Calculated properties

With r²SCAN+rVV10, we obtain for a surface Zn atom (bonded to 4 O; 1.3 Å below the adsorbate-free surface's top heavy atom; one of 3 alike) beside the adsorbed product of the step OH* + EtSH → SEt* + H2O on hydroxylated wurtzite ZnO(0001) surface with 5.6 OH per nm² in bridge sites (θ = 0.92 nm⁻²) (remark: the slab has an unscreened polarization field; the product may have lower forms) a shortest bond length Zn-O of 1.95 Å and a longest bond length Zn-O of 2.08 Å. With LAK ΔSCF on r²SCAN geometries, we obtain for a Zn atom (neighbours O at 1.96, 2.10, 2.17 and 2.19 Å; H at 1.65 Å; nearest metal Ga at 2.84 Å; 1.65 Å from the defect) at interstitial H (charge -1; as H on metal; nearest metals Zn at 1.6 Å, In at 1.9 Å, Zn at 2.9 Å, In at 3.1 Å and Ga at 3.2 Å) in a-InGaZnO$_4$ (cooling rate 270 K/ps) (remark: not checked against measurements; a learned potential made the glass; usually not the lowest form at this charge; without the cell's charged background, about 0.2 eV higher per unit of positive charge) a core-level Zn 2p binding-energy shift (relative to its element's mean in the defect-free film) of 0.25 eV. Calculations on GaN (wurtzite), Sc content 25% of all cation sites, Sc in alternate (0001) layers only (Ga$_{36}$Sc$_{12}$N$_{48}$ supercell, zero stress) with r²SCAN+rVV10 yield a mean Born effective charge of Ga (perpendicular to c) of 2.70 e, a mean Born effective charge of Ga (along c) of 2.78 e, a mean Born effective charge of Sc (perpendicular to c) of 3.09 e, a mean Born effective charge of Sc (along c) of 3.21 e, a mean Born effective charge of N (perpendicular to c) of -2.80 e and a mean Born effective charge of N (along c) of -2.89 e. Calculations on a Zn atom (neighbours O at 1.94, 2.02, 2.05 and 2.13 Å; nearest metal Ga at 2.95 Å; 1.86 Å from the defect) at an O vacancy (charge +1; the missing O was bonded to 2 Ga and 1 Zn; nearest metals Ga at 1.6 Å, Zn at 1.9 Å, Ga at 2.5 Å, Ga at 3.0 Å and In at 3.5 Å) in amorphous InGaZnO_x (In/Ga/Zn molar ratio 1/3/2) with r2SCAN (remark: a learned potential made the glass; it may ionize in a larger cell; this form is never the stable one in HSE06) yield a net s spin on the atom (in its PAW sphere) of 0.011 electrons, a net p spin on the atom (in its PAW sphere) of 0.008 electrons and a net d spin on the atom (in its PAW sphere) of 0.006 electrons. With RPBE//r²SCAN+rVV10, we obtain for the reaction SiHCl(g) → SiHCl* (addition to dangling bonds; the Si atom bridges the two sites) at two neighbouring rebonded atoms at a step's foot (bare Si and bare Si) on otherwise hydrogen-terminated Si(001) 2x1 surface with rebonded SB-type steps (4.73 nm² simulation cell) (remark: not checked against measurements; its electronic state is in doubt; one of the step's bonds has already formed) an adsorption energy before reaction (negative if bound) of -1.64 eV. Calculations on O-deficient, Nd-doped monoclinic HfO$_2$ (P21/c), 6.25% of cation sites holding Nd and 1.56% of O sites empty for charge neutrality (epitaxially strained to the (001) plane of the polar phase at -2% biaxial strain, in its own lowest-energy orientation, single Hf$_{30}$Nd$_2$O$_{63}$ SQS) with r²SCAN+rVV10 (remark: not checked against measurements) yield a shortest edge of the pseudocubic cell of 4.940 Å, a middle edge of the pseudocubic cell of 5.153 Å and a longest edge of the pseudocubic cell of 5.341 Å. Calculations on the gas-phase dissociative ionization e⁻ + ZnCl(hfac) → ZnCl + hfac⁺ (rearranged) + 2 e⁻ (hfac: hexafluoroacetylacetonato) with PBE0-D3(BJ)//ωB97X-D3(BJ) (remark: not checked against measurements) yield a thermochemical threshold energy at 0 K of 14.21 eV. Calculations on a C vacancy near the interface of SiO2 on 4H-SiC(11-20) (0.8 Å into the 4H-SiC from interface 2, at a site bonded to 1 O + 3 Si) with HSE06 (remark: one site in one model; the defect moves or rebonds away from this site) yield a net spin moment (charge state 0) of 0.00 μB and a shortest distance across the vacancy, O-Si (charge state 0) of 1.73 Å. Calculations on Al_Ti at the 180° (100) domain wall in tetragonal BaTiO$_3$ (a and b locked to those of SrTiO$_3$, defect with q = -1 at (0.5, 0.5, 0.5) (non-polar parent cell, fractional), A$_{wall}$ = 65 Å² per defect) with HSE06 on r²SCAN+rVV10 geometries (remark: not checked against measurements; uncorrected for its images' field, which can attract the wall) yield a binding energy to the wall (positive if they attract) of 0.008 eV and a size of its energy difference between the two domains of 0.001 eV. Calculations on Ta3Ni2Si (Fd-3m) (r2SCAN structure) with LAK + Boltzmann transport with a constant mean free path (remark: not checked against measurements) yield a transverse orbital magnetoresistance Δρ/ρ (averaged over three axes, with field times mean free path at 100 T nm) of 6.4 %, a transverse orbital magnetoresistance Δρ/ρ (averaged over three axes, with field times mean free path at 1000 T nm) of 120 %, a longitudinal orbital magnetoresistance Δρ/ρ (averaged over three axes, with field times mean free path at 100 T nm) of 3.2 % and a longitudinal orbital magnetoresistance Δρ/ρ (averaged over three axes, with field times mean free path at 1000 T nm) of 32 %. With r²SCAN on r²SCAN+rVV10 geometries, we obtain for a free-standing (112) slab of tetragonal (P42/nmc) HfO$_2$ with 8 cation layers (hkl in the 3.6 × 3.6 × 5.2 Å cell setting, 5 H$_2$O/36 Å² adsorbed on each face) (remark: not checked against measurements; the film left that phase as it relaxed, and what it became depends on the search) an excess energy per surface area (mean of both faces, relative to the crystal and free H2O at 0 K) of -1.199 J/m² and an energy relative to the bulk monoclinic (P21/c) phase and free H2O at 0 K of -192.8 meV per cation. Calculations on the reaction Ni(dmap)* → Ni(CH3N(CH2)CH2CH(CH3)O)* + H* on Ni-terminated δ-Ni2Si(100) (axes b < a < c) (dmap: 1-dimethylamino-2-propoxide) with RPBE//rev-vdW-DF2 (remark: the barrier may be too low, as DFT didn't follow the whole path) yield an activation barrier from the adsorbed reactant of 1.43 eV. With RPBE at r²SCAN's lattice, we obtain for B on Mg's site next to F on O's site in MgO (Fm-3m) (charge +1, Cs symmetry, local vibrational mode: the 3rd highest of 3) (remark: its lab check passed, but had no case like this) a harmonic wavenumber of 764 cm-1. Calculations on As on N's site next to P on N's site in wurtzite GaN (P63mc) (charge +2, C1 symmetry, local vibrational mode: the 2nd highest of 2, in a phonon gap) with PBEsol at r²SCAN's lattice (remark: its lab check passed, but had no case like this) yield a harmonic wavenumber of 436 cm-1. Calculations on LaAlO$_3$ crystallized in a perovskite lattice (pseudomorphic (110) layer, equibiaxial strain 0%, crystal symmetry R$\bar{3}$c) with r²SCAN+rVV10 (remark: not checked against measurements; its symmetry isn't settled) yield an effective coordination number of Al of 6, a largest displacement of Al from its ideal site of 0.00 Å and a largest displacement of O from its ideal site of 0.15 Å. With r²SCAN + Landauer transport, we obtain for F in bcc Mo (at the Σ13 (510)[001] STGB) (interstitial site, solute coverage 3.95 atoms/nm²) (remark: this method missed its lab check on pure metals' clean boundaries; may not be converged) a specific resistance added to the clean boundary's of 0.675 fΩ m², a specific resistance of 1.26 fΩ m², a mean electron reflection probability of 60.9 % and a Landauer conductance per area of 0.4825 ×10¹⁵ S/m². Calculations on CH$_3$C(CH)OH on the Ru/Si-terminated CsCl-type RuSi(110) surface with rev-vdW-DF2 yield a net Bader charge on the adsorbate of -0.77 e, a work function change on adsorption (one adsorbate per 0.97 nm²) of -0.51 eV and a highest harmonic wavenumber of the adsorbate of 3338 cm-1. Calculations on (010)-oriented NiSi (Pnma axes, b shortest) with 7.1 iodine atoms per square nanometer adsorbed on its previously bare surface (in-plane supercell area: 1.13 nm2) with r²SCAN+rVV10 (remark: a rebuilt layer, which a real surface needn't reach; from a provisional projection; the starting surface has a lower form) yield a mean I-Si ICOHP (added I bonded to 1 Si) of -5.45 eV and a mean I-Si bond order ICOBI (added I bonded to 1 Si) of 0.92. With RPBE on rescaled r²SCAN geometries (VASP), we obtain for Si substituting for Al at the (111) antiphase boundary in Al$_3$Sc (Pm$\bar{3}$m) (displacement vector 1/2[1$\bar{1}$0]) (remark: not checked against measurements) a segregation energy (on the site nearest the fault plane, negative if bound) of -0.127 eV. Calculations on vacancy-mediated nickel diffusion in RuAl (Pm$\bar{3}$m) (substitutional on the Al site, paired with V_Al) with r2SCAN (remark: not checked against measurements; a lower, disordered structure isn't counted; the vacancy wasn't relaxed in its final electronic state) yield a solute-vacancy binding energy (positive if they attract) of 0.08 eV. Calculations on the gas-phase dissociation Mg(OH)(OEt) → Mg(OEt) + OH with PBE0-D3(BJ)//ωB97X-D3(BJ) (remark: not checked against measurements) yield a bond dissociation energy at 0 K of 4.38 eV. Calculations on wurtzite Al$_{0.67}$Sc$_{0.33}$N alloyed with B at 16.7% of the cation sites ((0001) film, biaxial strain ε = -2%, one quasi-random cation arrangement in an Al$_{24}$Sc$_{16}$B$_8$N$_{48}$ cell) with r2SCAN (remark: not checked against measurements) yield a longitudinal sound speed along c at open circuit of 8.81 km/s. With rev-vdW-DF2, we obtain for NH$_3$ on EtCp-precovered Rh(111) (1.9 EtCp/nm²) (periodic surface cell of 1.57 square nanometres) (remark: this method missed its lab check on clean surfaces) an adsorption energy (negative if bound) of -0.70 eV. Calculations on one Mo adatom on unsupported graphene with one missing C atom, under 4% biaxial tension (at the relaxed adatom position) with r²SCAN+rVV10 yield a Bader charge of Mo of 1.26 e, a Hirshfeld moment of Mo of 1.74 μB, a net spin moment of 2 μB and a shortest Mo-C distance of 1.96 Å. With r²SCAN with HSE06 band edges, we obtain for Er on C's site in 4H-SiC (P63mc) (on the 2a site with 4 Si neighbours at a mean 1.89 Å) (remark: such peaks were too low in GaN; this method missed its lab check on levels) an emission peak if radiative (hole capture at charge -1) of 2.26 eV. Calculations on the reaction SiH3Cl(g) → SiH2Cl* + H* (dissociative adsorption) at neighbouring atoms of two dimers in one row (bare Ge and bare Ge) on bare Si(001)-2×1 surface (2.36 nm² simulation cell) with r²SCAN+rVV10 (remark: this method missed its lab check on barriers; a state with two lone dangling bonds may have a lower, spin-polarized form) yield an activation barrier (from the adsorbed state) of 0.45 eV, a transition-state energy (relative to the separated reactants) of 0.07 eV, a reverse barrier of 1.62 eV and an overall barrier (largest rise from any state to a later one) of 0.45 eV. With TASK, we obtain for an O vacancy with added H near the interface of amorphous Al2O3 on amorphous InGaZnO4 (2.5 Å into the amorphous InGaZnO4 from interface 2) (remark: one site in one model; shallow levels aren't counted; the passivant doesn't stay bonded at the defect; includes a wider rearrangement of the stack; its depth differs with its charge) a stable charge with the Fermi level at the VBM of amorphous InGaZnO4 of 3 e and a stable charge with the Fermi level at the CBM of amorphous InGaZnO4 of 1 e. Calculations on Li2AgPb (F-43m) (r2SCAN structure) with PBEsol + Boltzmann transport with a constant mean free path (remark: the same calculation in r2SCAN missed its lab check) yield an ordinary weak-field Hall coefficient at 295 K (negative if electron-like) of 2.34 ×10⁻¹⁰ m³/C. With optB88-vdW//rev-vdW-DF2, we obtain for adsorbed BHF on Pt(111) (remark: the same calculation in rev-vdW-DF2 missed its lab check) a formation energy (against BH3(g), HF(g) and H2(g)) of -2.60 eV. Calculations on gallium on the boron site in cubic BN (charge q = 0, n$_{def}$ = 1×10²⁰ cm⁻³) with HSE06 (partly with r²SCAN force constants) + T-matrix and Boltzmann transport (remark: the same calculation in r2SCAN missed its lab check) yield a lattice thermal conductivity at 300 K (free paths limited by boundaries to 20 nm) of 58.2 W/(m K), a lattice thermal conductivity at 300 K (free paths limited by boundaries to 100 nm) of 142 W/(m K) and a lattice thermal conductivity at 300 K (free paths limited by boundaries to 1000 nm) of 243 W/(m K). Calculations on an In atom (neighbours O at 2.05, 2.10, 2.11, 2.11 and 2.18 Å; nearest metal In at 3.20 Å; 2.25 Å from the defect) at an O vacancy (charge +2; the missing O was bonded to 1 In and 2 Ga; nearest metals Ga at 2.0 Å, Ga at 2.1 Å, In at 2.2 Å, Ga at 3.2 Å and In at 3.2 Å) in amorphous In-Ga oxide (In:Ga = 3:1) with r2SCAN (remark: not checked against measurements; a learned potential made the glass; without the cell's charged background, about 0.2 eV higher per unit of positive charge; with the core hole its sign may differ) yield an initial-state In 1s binding-energy shift (relative to its element's mean in the defect-free film) of -0.17 eV and an initial-state In 1s binding-energy shift (relative to the same atom without the defect) of 0.35 eV. With PBEsol, we obtain for cubic rocksalt (B1) ZnO with 16.7% beryllium substitution on the cation sublattice (zero pressure, one Zn$_{40}$Be$_8$O$_{48}$ SQS) (remark: not checked against measurements) a lattice constant a of 4.252 Å.